DFT results

- Sr2BiNbO6 [I4/m], at 5 GPa: mBJ hole effective mass (harmonic mean over directions) 0.436 m_e